Simulation summary

Ni5AlSe2 [#139], two-dimensional structure, layer count 2 by DFT-LDA -> work function 4.71 eV
V5Mo4 [#139] by MACE-MPA-0 (machine-learned potential) -> formation energy -0.10 eV per atom
LiRaAgAs2 [#119] by PET-MAD-S 1.6 (machine-learned potential) -> bulk modulus 51 GPa
kagome KV3Sb5, As_Sb center (3-fold site), 1 of 15 replaced by TM (remark: doubtful: it includes the strain energy of another functional's geometry) -> substitution energy -0.30 eV
ScSbSe2Te [#8] by HSE06+D3 -> volume 27.6 Å³ per atom
Mg3PtAl3Ge2 [#189], Pb_Ge center, 1 of 6 replaced by HSE06 hybrid DFT -> density of states within about 0.4 eV of the Fermi level 0.175 states/eV per atom
AgHS [Aem2] by HSE06+D3(BJ) -> theoretical widest gap near the Fermi level 2.832 eV, theoretical gap between filled and empty levels 2.832 eV
Co5Ni2, (001) film, about 11 Å thick ({210} on the underlying cubic axes), with Cu for the outermost Co by r2SCAN meta-GGA -> work function 4.42 eV
L12 AgCu3 [Pm-3m] by EAM (force field) (remark: without LO-TO splitting) -> highest zone-center phonon frequency 233 cm⁻¹
NpSe3 [#11] by HSE06+D3(BJ) (remark: doubtful) -> theoretical band gap 0.88 eV
TiAl3-type VPd3 by DFT (PBEsol) (remark: not the ground state) -> density of states within about 0.2 eV of the Fermi level 0.837 states/eV per atom, mean Fermi velocity 2.919 10⁵ m/s, spin polarisation near the Fermi level 21.63 %, largest spin moment on one atom 0.359 μB
Hf4TaNb2C7 [#8] by r2SCAN meta-GGA -> theoretical band gap 0.00 eV